Calculations on the (131) surface of LiTi2N3 [C2/m] with DFT (r2SCAN) yield a surface energy of 1.13 J/m2.
Calculations on a SrIr₂O₆(101̄3) slab [P3̄1m, No. 162] with DFT (r2SCAN) yield a surface energy of 0.97 J/m2.
With DFT (r2SCAN), we obtain for a CsTaO₃(0 1 0) slab [Pbcm, No. 57] a surface energy of 0.27 J/m2.
With DFT (r2SCAN), we obtain for a BaSrW₂O₂N₄(1 0 1) slab [Pc, No. 7] (remark: may be polar) a surface energy of 1.81 J/m2.
Calculations on a LiAu₂(011̄5) slab [R3̄m, No. 166] with r2SCAN+rVV10 yield a surface energy of 1.05 J/m2.
With r2SCAN+rVV10, we obtain for an In₄AsP₃(1 0 3) slab [I4̄2m, No. 121] a surface energy of 0.94 J/m2.
Calculations on a chalcopyrite NaPN₂(1 1 0) slab with DFT (r2SCAN) yield a surface energy of 1.55 J/m2.
Calculations on the (013) surface of YTaRhIrSb2 [I212121] with DFT (r2SCAN) (remark: may be polar) yield a surface energy of 1.72 J/m2.
With DFT (r2SCAN), we obtain for a BaSr₂(AsO₄)₂(011̄5) slab [R3̄m, No. 166] a surface energy of 0.68 J/m2.
With r2SCAN+rVV10, we obtain for a K₅Ge₂Se₅(0 1 1) slab [P1̄, No. 2] a surface energy of 0.32 J/m2.
Calculations on a KMgPO₄(0 0 1) slab [P2₁, No. 4] (alternative termination) with DFT (r2SCAN) yield a surface energy of 0.53 J/m2.
Calculations on the (100) surface of Ti3W2O12 [Pbcn] with DFT (r2SCAN) yield a surface energy of 0.67 J/m2.
With r2SCAN+rVV10, we obtain for a La₂Ac₄O₆Te₃(1 3 3) slab [Fmmm, No. 69] a surface energy of 0.82 J/m2.
With DFT-PBEsol, we obtain for a LiY₂AlB₈(1 2 2) slab [Amm2, No. 38] a surface energy of 2.15 J/m2.
With r2SCAN+rVV10, we obtain for the (310) surface of In2GaN3 [Cmc21] a surface energy of 1.76 J/m2.
With DFT (r2SCAN), we obtain for a SnGe₂Si(1 0 1) slab [I4̄2d, No. 122] a surface energy of 1.07 J/m2.
Calculations on a Tm₃S₄(2 1 0) slab [Pmmm, No. 47] with r2SCAN+rVV10 yield a surface energy of 0.79 J/m2.
Calculations on a Re₂C(0001) slab [P6₃/mmc, No. 194] with DFT (r2SCAN) yield a surface energy of 3.69 J/m2.
Calculations on a NaAgIn₂Se₄(011̄8) slab [R3̄m, No. 166] with DFT (r2SCAN) yield a surface energy of 0.28 J/m2.
Calculations on a MoZn₂(112̄2) slab [P6₃/mmc, No. 194] with DFT (r2SCAN) yield a surface energy of 2.01 J/m2.
With r2SCAN+rVV10, we obtain for a P₂O₃(0 1 0) slab [P2₁/c, No. 14] a surface energy of 0.14 J/m2.
Calculations on a CsSbTe(0 0 1) slab [P2₁/m, No. 11] with DFT-PBEsol yield a surface energy of 0.07 J/m2.
With DFT (r2SCAN), we obtain for an Al₂GeSe(1 0 2) slab [I4̄2d, No. 122] a surface energy of 0.78 J/m2.
Calculations on a Na₄CaBi₂(0001) slab [R3̄m, No. 166] with r2SCAN+rVV10 yield a surface energy of 0.33 J/m2.
With DFT (r2SCAN), we obtain for a Pt₂GaSbS₂(1 0 0) slab [P2₁, No. 4] a surface energy of 0.63 J/m2.
With DFT (r2SCAN), we obtain for the (10-10) surface of LuBi3O6 [R-3] (remark: perhaps lowered by a distortion) a surface energy of 0.39 J/m2.
Calculations on a MgMnB₄(2 1 1) slab [Pbam, No. 55] with DFT (r2SCAN) yield a surface energy of 2.14 J/m2.
With DFT (r2SCAN), we obtain for a Ba₂SrC₆F₅(0001) slab [P3m1, No. 156] a surface energy of 0.15 J/m2.
Calculations on a Pd₂Cu₁₁Zn₇(0 0 1) slab [P4/mmm, No. 123] with DFT (r2SCAN) yield a surface energy of 1.33 J/m2.
With DFT (r2SCAN), we obtain for a Na₂TiF₆(0001) slab [R3, No. 146] (remark: may be polar) a surface energy of 0.78 J/m2.
Calculations on a Pd₄ZnAl₃(1 0 1) slab [I4/mmm, No. 139] with DFT (r2SCAN) yield a surface energy of 1.52 J/m2.
Calculations on the (21-31) surface of Na3BaCa3 [P-6m2] with DFT (r2SCAN) yield a surface energy of 0.39 J/m2.